| Crystal | Space group | Case | Theory | Remark | Result |
|---|---|---|---|---|---|
| Fe2Co2Pd4As3P | Fmm2 | - | r2SCAN | - | unit-cell parameter a 7.327 Å; cell length b 7.376 Å; c 11.99 Å; mass density 9.336 g/cc; average nearest-neighbor distance 2.280 Å; minimum first-shell coordination distance d_min of P 2.180 Å |
| C4H6O2 | P21/c | at p = 6 GPa | rMS-RPBEl | doubtful | conduction-band effective mass 5.97 m0 |
| Ag7Cu | C2/m | - | HSE06 | - | N(E) within ~0.2 eV of EF 0.216 states/eV per atom |
| NbInF3 | Pm-3m | - | LDA | - | frequency of the lowest Γ-point optical mode (negative values denote imaginary frequencies) -43.32 cm-1 |
| Cd6S2SeTe3 | Cm | -1% (001) biaxial strain | PET-OMAD-S+D3(BJ) (machine-learned potential) | - | volume per atom 28.6 Å3/atom |
| Hf5Fe | C2/m | - | SevenNet-l3i5 (machine-learned potential) | - | polycrystalline shear modulus in the Voigt-Reuss-Hill approximation 25.20 GPa; Young's modulus (Voigt–Reuss–Hill average) 70.26 GPa; Poisson's ratio νH in the Hill approximation 0.394; polycrystalline longitudinal sound velocity 3.341 km s⁻¹; polycrystalline transverse sound velocity 1.397 km s⁻¹; Debye temperature from elastic constants 172.4 K |
| TiCoSi | Pnma | at 2 GPa | PET-MAD-S 1.6 (machine-learned potential) | - | volume per atom 12.6 Å3/atom |
| LiTmS2 | R-3m | - | r2SCAN | - | volume per atom 19.7 Å3/atom |
| La3O8 | P-62m | - | HSE06 | - | calculated band gap 0.00 eV |
| PbMgS2 | P3m1 | at p = 8 GPa | GLLB-SC | - | calculated smallest valence-to-conduction band gap at the same k-point 2.074 eV |
| Ba2PtCu | Amm2 | - | PBEsol | - | frequency of the lowest Γ-point optical mode (negative values denote imaginary frequencies) 67.46 cm-1 |
| PbAl2SnO6 | P4/mmm | same cell size and shape as BaAl2SnO6 | r2SCAN | - | average nearest-neighbor distance 2.010 Å; mean Pb-site bond distance (CN = 12) 2.765 Å |